Simulation summary

[r2SCAN with half a core hole] amorphous indium gallium zinc oxide with an atomic ratio of In:Ga:Zn = 3:1:1, O atom (of those within 4 Å) whose 1s level changes most at an O vacancy (charge 0) (remark: such values missed their lab check; a learned potential made the glass; some sites may ionize in a larger cell; some sites aren't minima in HSE06; some sites include a lasting rearrangement of the glass): 1σ width of the distribution of O K-edge spectral centroids over 31 absorbing sites = 0.31 eV, spectral centroid Ec of the O K-edge absorption over 528–548 eV at 1 eV broadening, calibrated using the measured ZnO peak and averaged over the 3 sites with 2 In + 1 Ga coordination = 538.75 eV, E_centroid (O K-edge XAS, 528–548 eV, 1 eV broadening, calibrated to expt. ZnO peak, avg. of the 3 sites bonded to 2 In + 1 Ga + 1 Zn) = 538.52 eV, mean O K-edge centroid energy for O bonded to 3 In (6 sites, 528–548 eV window, 1 eV broadening, calibrated against the experimental ZnO peak) = 538.32 eV, spectral centroid Ec of the O K-edge absorption over 528–548 eV at 1 eV broadening, calibrated using the measured ZnO peak and averaged over the 4 sites with 3 In + 1 Ga coordination = 538.38 eV, E_centroid (O K-edge XAS, 528–548 eV, 1 eV broadening, calibrated to expt. ZnO peak, avg. of the 3 sites bonded to 1 In + 1 Ga + 2 Zn) = 538.80 eV
[r2SCAN with a full core hole] amorphous In-Ga-Zn oxide (In:Ga:Zn = 1:1:2), O atom (of those within 4 Å) whose 1s level changes most at an O vacancy (charge +2) (remark: such values missed their lab check; a learned potential made the glass; some sites aren't minima in HSE06; most sites include a lasting rearrangement of the glass): 1σ width of the distribution of O K-edge spectral centroids over 35 absorbing sites = 0.24 eV, spectral centroid Ec of the O K-edge absorption over 528–548 eV at 1 eV broadening, calibrated using the measured ZnO peak and averaged over the 3 sites with 1 Ga + 2 Zn coordination = 538.66 eV, spectral centroid Ec of the O K-edge absorption over 528–548 eV at 1 eV broadening, calibrated using the measured ZnO peak and averaged over the 5 sites with 1 Ga + 3 Zn coordination = 538.51 eV, spectral centroid Ec of the O K-edge absorption over 528–548 eV at 1 eV broadening, calibrated using the measured ZnO peak and averaged over the 3 sites with 2 In + 2 Zn coordination = 538.26 eV, E_centroid (O K-edge XAS, 528–548 eV, 1 eV broadening, calibrated to expt. ZnO peak, avg. of the 3 sites bonded to 1 In + 1 Ga + 1 Zn) = 538.54 eV, E_centroid (O K-edge XAS, 528–548 eV, 1 eV broadening, calibrated to expt. ZnO peak, avg. of the 5 sites bonded to 1 In + 1 Ga + 2 Zn) = 538.49 eV